DFT results

MgCd3S4 in P-43m by r²SCAN+rVV10, at 300 K with vibrations => vibrationally corrected r²SCAN volume at 300 K 24.51 A^3/atom